DFT results

When the gas-phase reaction Hf(NMe2)3(NEtMe) → Hf(NMe2)2(NEtMe) + NMe2 is calculated with ωB97M(2)//PBE0-D3(BJ) (remark: not checked against measurements), the bond dissociation enthalpy at 298 K is 402.7 kJ/mol.
When gaseous Mn(CO)5 is calculated with PBE0-D3(BJ), the shortest Mn-C distance (centre to ligand) is 1.802 Å, the longest Mn-C distance (centre to ligand) is 1.841 Å, the intrinsic atomic orbital charge on the central Mn is 0.44 e and the Bader charge on the central Mn is 0.93 e.
When methoxo(methyl)bis(methylcyclopentadienyl)hafnium adsorbed on a full inhibitor layer of bis(dimethylamino)dimethylsilane (bound by SiMe2(NMe2)2 + H* → SiC4H12N* + C2H7N; 1.7 per nm²) on a-HfO₂ with an OH site density of 6.7 sites/nm² (supercell area 1.19 nm², p_gas = 10 Pa) is calculated with transition-state theory on HSE06-D3(BJ)//r2SCAN+rVV10 (remark: not checked against measurements; one patch of a glass that a learned potential made; with estimated vibrations), the log10 of the equilibrium fractional coverage by the intact molecule, ignoring reactions (250 °C) is -7.7.
When Al_Hf in an amorphous-HfO₂ stack with TiN(001) electrodes on both sides (in a-HfO₂, 8.8 Å from the outermost atomic plane of the electrode at interface 2, coordinated by 6 O, 8.6×10¹³ cm⁻²) is calculated with LAK (remark: one site in one model), the charge state at the electrode's Fermi level is -1 e, the number of Bader electrons that the electrode gains from the defect is -0.46 and the Bader charge of the Al atom is 2.60 e.
When the reaction O-GaMe2* + H2O → O-GaMe(OH)* + CH4 (co-reactant's ligand exchange; following O-H* + GaMe3 → O-GaMe2* + CH4; the grafted Ga is bonded to one O and one OH of the surface) on hydroxylated β-Ga₂O₃(010) with 5.8 terminal and 5.8 bridging OH/nm² (slab model with a 1.37 nm² lateral cell) is calculated with r2SCAN+rVV10, the zero-point correction to the activation barrier (from the adsorbed state) is -0.13 eV, the zero-point correction to the transition-state energy (relative to the separated reactants) is 0.00 eV, the zero-point correction to the adsorption energy before reaction is 0.13 eV and the zero-point correction to the reaction energy (from the separated reactants to the separated products) is 0.03 eV.
When the S–Tc pair (neutral atoms, isolated) (lowest potential curve found, separated-atom asymptote set to zero) is calculated with scalar-relativistic PBE0 (remark: not checked against measurements), the interaction energy (2 Å apart) is -4.325 eV.
We ran HSE06 on r2SCAN geometries on an O atom (bonded to 2 Ga and 1 Zn; 1.86 Å from the defect) at interstitial H (charge +1; as a hydroxyl; nearest metals Ga at 2.4 Å, In at 2.6 Å, Ga at 2.8 Å, Ga at 2.9 Å and Zn at 3.0 Å) in amorphous-phase InGaZnO₄ (remark: such values missed their lab check; a learned potential made the glass; includes a lasting rearrangement of the glass) and found that its quadrupole coupling C_Q of ¹⁷O is 3.49 MHz.
We ran transition-state theory on r2SCAN+rVV10 on the reaction Ti-O + NH3 → Ti-NH2 + H-O of one molecule with one Ti-O bond in amorphous TiO2 (at one 1.79 Å bond picked for a low product, with the attacked Ti bonded to 5 O, and the leaving O to 2 Ti at an angle of 138° to the bond) (remark: not checked against measurements; a learned potential made the glass; other bonds change too; the attacked bond doesn't fully break; no tunnelling or back reaction) and found that its log10 of the prefactor in s⁻¹ (including the zero-point term, 25 °C) is 15.5, its log10 of the prefactor in s⁻¹ (including the zero-point term, 400 °C) is 14.0 and its log10 of the prefactor in s⁻¹ (including the zero-point term, 900 °C) is 13.6.
We ran r2SCAN meta-GGA on an In atom (with a share of the trapped electrons; neighbours O at 2.12, 2.17, 2.33, 2.38 and 2.53 Å; nearest metal Zn at 2.70 Å; 2.52 Å from the defect) at interstitial H (charge -1; as a hydroxyl; nearest metals Ga at 2.3 Å, Ga at 2.4 Å, Ga at 2.5 Å, In at 2.5 Å and In at 2.8 Å) in amorphous In-Ga-Zn oxide (In:Ga:Zn = 2:3:1) (remark: not checked against measurements; a learned potential made the glass; it may ionize in a larger cell; metals trap two of the electrons, and in HSE06 such forms are almost never as stable as charge +1; without the cell's charged background, about 0.2 eV higher per unit of positive charge; with the core hole its sign may differ) and found that its initial-state In 1s binding-energy shift (relative to its element's mean in the defect-free film) is -0.24 eV and its initial-state In 1s binding-energy shift (relative to the same atom without the defect) is -0.16 eV.
When the third transition state in the aqueous cleavage of the Si-O bond of SiH3-OSiH3 (a cluster model of hydrogen silsesquioxane) by acid hydrolysis with H3O⁺ (3 further explicit waters, etchant at 1 mol/L, associative path; at this point: Si-O breaks and H transfer) is calculated with B3LYP-D4/C-PCM, the Si-O distance (bond to the leaving group) is 2.214 Å and the magnitude of the imaginary frequency is 576 cm-1.
We ran r2SCAN+rVV10 on the N₂H₄/RuAl(110) adsorption system with a bare substrate (molecular adsorbate, areal density 1.00 nm⁻²) (remark: this method missed its lab check) and found that its adsorption energy (negative if bound) is -1.65 eV.
We ran a mean-field microkinetic model on rev-vdW-DF2 (worse than guessing on published processes) on thermal ALD of Ru on Ru(10-11) from RuO4, then Si2H6 (doses: 10 Pa for 2 s then 100 Pa for 10 s, with 5 s purges) (remark: this model missed its lab check; unlimited, CVD-like growth from an endless supply of gas, with solid SiO2 favoured; the precursor alone deposits more if its residues can form a compound) and found that its net Ru growth per cycle (400 °C) is 0.55 atoms/nm².